PBEsol run on tetragonal (P42/nmc) ZrO2, clamped to the polar phase's (011) plane at -2% biaxial strain, in its own lowest orientation (remark: not checked against measurements) finished: ε∞ (mean) = 5.60
LDA run on Al/Ta co-doped tetragonal Hf0.5Zr0.5O2 (P42/nmc) with 6.25% Al and 6.25% Ta on the cation sites, lattice-matched to the polar phase's (001) plane under -2% biaxial strain, own minimum-energy orientation, cation disorder from a single Hf14Zr14Al2Ta2O64 SQS (remark: not checked against measurements; the tetragonal cell is distorted, and is tetragonal only on average) finished: ε∞ (mean) = 5.25
r2SCAN+rVV10 run on Ga/Ta co-doped tetragonal ZrO2 (P42/nmc) with 6.25% Ga and 6.25% Ta on the cation sites, σ = 0, single SQS configuration, Zr28Ga2Ta2O64 (remark: not checked against measurements; the cell is held, and may deform if free) finished: ε∞ (mean) = 5.05
r2SCAN+rVV10 run on tetragonal (P42/nmc) HfO2 with Gd on 12.5% of the cation sites and compensating vacancies on 3.12% of the O sites, stress-free, one quasi-random Hf28Gd4O62 cell (remark: not checked against measurements; the tetragonal cell is distorted, and is tetragonal only on average; the cell is held, and may deform if free) finished: ε∞ (mean) = 4.66
r2SCAN run on Y/V co-substituted Pca2₁ ZrO2 (Y on 3.12% of cation sites, V on 3.12% of cation sites), σ = 0, single SQS configuration, Zr30YVO64 (remark: not checked against measurements) finished: ε∞ (mean) = 5.08
PBEsol run on tetragonal (P42/nmc) Hf0.5Zr0.5O2 with Ba on 3.12% of the cation sites and compensating vacancies on 1.56% of the O sites, clamped to the polar phase's (001) plane at -1% biaxial strain, in its own lowest orientation, one quasi-random Zr16Hf15BaO63 cell (remark: not checked against measurements; the tetragonal cell is distorted, and is tetragonal only on average) finished: ε∞ (mean) = 5.33
r2SCAN+rVV10 run on t-HfO2:Ga (P42/nmc) with 18.8% Ga on the cation sublattice and 4.69% charge-compensating V_O on the O sublattice, σ = 0, single SQS configuration, Hf26Ga6O61 (remark: not checked against measurements; the tetragonal cell is distorted, and is tetragonal only on average) finished: ε∞ (mean) = 4.51
r2SCAN+rVV10 run on monoclinic P21/c Hf0.5Zr0.5O2 with 18.8% cation-site Gd doping and 4.69% of O sites vacant for charge compensation, σ = 0, single SQS configuration, Hf13Zr13Gd6O61 (remark: not checked against measurements) finished: ε∞ (mean) = 4.55
r2SCAN run on t-Hf0.5Zr0.5O2:Sr (P42/nmc) with 3.12% Sr on the cation sublattice and 1.56% charge-compensating V_O on the O sublattice, lattice-matched to the polar phase's (111) plane under -2% biaxial strain, own minimum-energy orientation, cation disorder from a single Zr16Hf15SrO63 SQS (remark: not checked against measurements; the tetragonal cell is distorted, and is tetragonal only on average) finished: ε∞ (mean) = 4.84
HSE06 run on Ga/Ta co-doped tetragonal Hf0.5Zr0.5O2 (P42/nmc) with 3.12% Ga and 3.12% Ta on the cation sites, σ = 0, single SQS configuration, Hf15Zr15GaTaO64 (remark: not checked against measurements) finished: ε∞ (mean) = 4.59
r2SCAN+rVV10 run on lead-doped Hf0.5Zr0.5O2 in the polar Pca2_1 phase, Pb on 6.25% of cation sites with compensating V_O on 3.12% of O sites, σ = 0, single SQS configuration, Hf15Zr15Pb2O62 (remark: not checked against measurements) finished: ε∞ (mean) = 5.02
HSE06 run on tetragonal polymorph of ZrO2 (P42/nmc) with tin replacing 6.25% of the host cations, σ = 0, single SQS configuration, Zr30Sn2O64 (remark: not checked against measurements) finished: ε∞ (mean) = 4.70
r2SCAN run on monoclinic (P21/c) ZrO2 with Mg on 3.12% of the cation sites and compensating vacancies on 1.56% of the O sites, stress-free, one quasi-random Zr31MgO63 cell (remark: not checked against measurements) finished: ε∞ (mean) = 4.77
r2SCAN+rVV10 run on monoclinic P21/c Hf0.5Zr0.5O2 with 9.38% cation-site Ni doping and 4.69% of O sites vacant for charge compensation, σ = 0, single SQS configuration, Zr15Hf14Ni3O61 (remark: not checked against measurements) finished: ε∞ (mean) = 4.67
r2SCAN+rVV10 run on Ga/Nb co-substituted Pca2₁ ZrO2 (Ga on 3.12% of cation sites, Nb on 3.12% of cation sites), σ = 0, single SQS configuration, Zr30GaNbO64 (remark: not checked against measurements) finished: ε∞ (mean) = 5.09
r2SCAN+rVV10 run on t-ZrO2:Y (P42/nmc) with 6.25% Y on the cation sublattice and 1.56% charge-compensating V_O on the O sublattice, lattice-matched to the polar phase's (001) plane under -1% biaxial strain, own minimum-energy orientation, cation disorder from a single Zr30Y2O63 SQS (remark: not checked against measurements) finished: ε∞ (mean) = 5.02
LDA run on tetragonal (P42/nmc) ZrO2 with S on 6.25% of the anion sites, stress-free, Zr32O60S4 cell (remark: not checked against measurements; the tetragonal cell is distorted, and is tetragonal only on average) finished: ε∞ (mean) = 5.92
r2SCAN+rVV10 run on t-Hf0.5Zr0.5O2:Ga (P42/nmc) with 6.25% Ga on the cation sublattice and 1.56% charge-compensating V_O on the O sublattice, lattice-matched to the polar phase's (001) plane under -1% biaxial strain, own minimum-energy orientation, cation disorder from a single Hf15Zr15Ga2O63 SQS (remark: not checked against measurements) finished: ε∞ (mean) = 4.86
r2SCAN+rVV10 run on tetragonal (P42/nmc) HfO2 with Al on 3.12% of the cation sites and Ta on 3.12% of the cation sites, stress-free, one quasi-random Hf30AlTaO64 cell (remark: not checked against measurements; the tetragonal cell is distorted, and is tetragonal only on average; the cell is held, and may deform if free) finished: ε∞ (mean) = 4.71
r2SCAN run on P21/c monoclinic phase of Hf0.5Zr0.5O2 with Ge dopants occupying 25% of cation sites, σ = 0, single SQS configuration, Hf12Zr12Ge8O64 (remark: not checked against measurements; the monoclinic phase is strongly distorted) finished: ε∞ (mean) = 4.60
r2SCAN+rVV10 run on tetragonal polymorph of Hf0.5Zr0.5O2 (P42/nmc) with silicon replacing 6.25% of the host cations, lattice-matched to the polar phase's (001) plane under -3% biaxial strain, own minimum-energy orientation, cation disorder from a single Hf15Zr15Si2O64 SQS (remark: not checked against measurements; the tetragonal cell is distorted, and is tetragonal only on average) finished: ε∞ (mean) = 4.77
r2SCAN+rVV10 run on polar orthorhombic (Pca21) ZrO2 with Mo on 12.5% of the cation sites and compensating vacancies on 6.25% of the cation sites, stress-free, one quasi-random Zr26Mo4O64 cell (remark: not checked against measurements) finished: ε∞ (mean) = 5.18
r2SCAN run on antimony-doped HfO2 in the polar Pca2_1 phase, Sb on 18.8% of cation sites with compensating V_O on 4.69% of O sites, σ = 0, single SQS configuration, Hf26Sb6O61 (remark: not checked against measurements) finished: ε∞ (mean) = 4.97
HSE06 run on monoclinic P21/c HfO2 with 18.8% cation-site Y doping and 4.69% of O sites vacant for charge compensation, σ = 0, single SQS configuration, Hf26Y6O61 (remark: not checked against measurements) finished: ε∞ (mean) = 4.08